Formula & Space group & System & Functional & Remark & Result \\
\hline
Zr2Ti3N5 & I4/mmm, tetragonal & N-site C (next to 1 Ti and 5 Zr), 20% C doping & WC & - & density of states N(E) averaged over approximately E_F ± 0.4 eV 0.394 states/eV per atom \\
Ge3SSeTe & Cm & (010) surface, 6.0 Å film & PW91 & - & CBM depth below vacuum 4.41 eV \\
Hf2ZrSe6 & P-31m, trigonal & ultrathin sheet, 2L & PBE0@PBE & - & theoretical minimum direct energy gap 2.750 eV \\
In2PBr (100) & Pmn2_1, orthorhombic & 6.2 Å slab & PBEsol+D3(BJ) & - & valence band maximum below the vacuum level 4.66 eV \\
β-carborundum (110) & - & H-terminated 4.6 Å slab & PBE0@PBE & - & CBM depth below vacuum 1.89 eV \\
yttrium oxide iodide & P4/nmm, tetragonal & - & HSE06@PBE & - & theoretical energy gap 4.55 eV \\
CdHgS2 & P3m1 & (11-20) surface, 8.4 Å film & GGA-PBE & - & valence band maximum below the vacuum level 5.95 eV \\
Pb5SSe2Te2 & R3m & (11-20) surface, 6.6 Å film & r2SCAN meta-GGA & - & valence band maximum below the vacuum level 4.75 eV \\
Si5C3Ge2 (100) & C2, monoclinic & 7.6 Å slab & r2SCAN meta-GGA & doubtful: it includes the strain energy of another functional's geometry & surface energy 1.77 J/m² \\
WP2 & C2/m & (100) surface, 11.1 Å film & RPBE & - & density of states N(E) averaged over approximately E_F ± 0.2 eV 0.432 states/eV per atom \\
CsTlP2S6 & Imm2, orthorhombic & - & GGA-PBEsol & without LO-TO splitting & highest phonon wavenumber at q = 0 (without LO–TO splitting) 636 cm⁻¹ \\
tungstenite (tungsten(IV) sulfide) & P6_3/mmc, hexagonal & ultrathin sheet, 2L & rev-vdW-DF2 & - & mean NN distance 2.417 Å; geometric thickness (center to center of the outermost atoms) 9.386 Å; mean interlayer distance 6.230 Å \\